First-principles data

crystal & symmetry & case & method & remark & result \\
\hline
MgSnP2 & I-42d & bands: hse06, direction: fastest, kelvin: 300, field: 100, length: 50, height: 0.55 & ensemble Monte Carlo (on r²SCAN's valleys corrected by HSE06, with an input set by hand) & with an input chosen by hand & electron vd,max 1.756 10⁷ cm/s; electric field to reach 90% of the maximum electron drift velocity 21 kV/cm; field Ep at the maximum of the electron velocity-field characteristic 29 kV/cm; electron drift velocity reduction from E_peak to 2E_peak 31 %; electron drift velocity at 100 kV/cm 0.86 10⁷ cm/s; average carrier energy for electrons under a 100 kV/cm applied field 0.530 eV \\
BeZnSi2P4 & I-4, tetragonal & temperature: 600, bands: hse06, carriers: holes, doping: 19 & r²SCAN's bands fitted to HSE06's (with spin-orbit coupling) & - & HSE06+SOC band gap of the bands used 1.95 eV \\
Zn & Fm-3m & - & Meep, on r²SCAN & - & 365 nm extinction ratio as a wire-grid polarizer 29.5 dB; wire-grid polarizer transmittance at 365 nm 79 % \\
Nb3MoSe2S6 & Imm2 & - & rev-vdW-DF2 & - & D_calc 5.21 g/cm³; decomposition energy ΔEd (compound minus competing phases) 32 meV atom⁻¹; density of states at the Fermi energy 0.67 per eV per atom \\